Simulation summary

According to r2SCAN+U, hexagonal Ba₃Fe₂O₉Pt (space group P6₃mc) has a nearest neighbours (Fe–O) of 1.85 Å, a nearest neighbours (Pt–O) of 1.98 Å and a nearest neighbours (Ba–O) of 2.85 Å. According to r2SCAN, hexagonal MnS₂Zr₆ (space group P-62m) has a nearest neighbours (Zr–Mn) of 2.59 Å and a nearest neighbours (Zr–S) of 2.78 Å. According to r2SCAN+rVV10, monoclinic C₄H₅ErN₂O₇S (space group P2₁/c) has a nearest neighbours (O–H) of 0.98 Å, a nearest neighbours (N–H) of 1.01 Å, a nearest neighbours (C–H) of 1.07 Å, a nearest neighbours (C–O) of 1.26 Å, a nearest neighbours (C–N) of 1.31 Å and a nearest neighbours (C–C) of 1.37 Å. According to r2SCAN, trigonal N₂SeZr₂ (space group P-3m1) has a nearest neighbours (Zr–N) of 2.15 Å and a nearest neighbours (Zr–Se) of 2.92 Å.